First-principles data

Crystal & Case & Functional & Remark & log10 of net reaction events per site per second at 150 °C, disregarding competing reactions & log10 of net reaction events per site per second at 250 °C, disregarding competing reactions & log10 of net reaction events per site per second at 350 °C, disregarding competing reactions \\
\hline
amorphous HfO2 with 6.7 OH per nm² & reaction Hf(NO3)4 → Hf(NO3)3* + NO3* at a full inhibitor layer of (dimethylamino)trimethylsilane (bound by SiMe3(NMe2) + H* → SiC3H9* + C2H7N; 2.5 per nm²), less one molecule per cell,, 1.19 nm² cell, gas at 10 Pa & transition-state theory on optB88-vdW//r2SCAN+rVV10 & not checked against measurements; one patch of a glass that a learned potential made; the product can fall back, so it assumes a further step that takes 1 s; with estimated vibrations & 1.0 & 1.1 & 0.4 \\